With HSE06 hybrid DFT, we obtain for Ti on In's site next to interstitial O in bixbyite In2O3 (Ia-3) (charge +2, spin 1/2, on the In site with 6 O at a mean 2.19 Å, about C1 symmetry, nucleus: In with 6 O at 2.08 to 2.29 Å, 3.21 Å from the atom with the most spin) (remark: the isotropic part lacks core polarization) a smallest-magnitude principal component of the indium-115 hyperfine interaction of -16.6 MHz, an A(¹¹⁵In) principal value (second largest in magnitude) of -16.8 MHz and a largest-magnitude principal value of the ¹¹⁵In hyperfine tensor of -17.7 MHz.
With HSE06 hybrid DFT, we obtain for Pt on In's site in zinc-blende InP (F-43m) (charge +1, spin 1, about Cs symmetry, nucleus: In with 4 P at 2.55 to 2.59 Å, 4.18 Å from the atom with the most spin, mean of 2 alike) (remark: the ground state is unsure; the isotropic part lacks core polarization) a smallest-magnitude principal component of the indium-115 hyperfine interaction of 9.63 MHz, an A(¹¹⁵In) principal value (second largest in magnitude) of 10.8 MHz and a largest-magnitude principal value of the ¹¹⁵In hyperfine tensor of 28.6 MHz.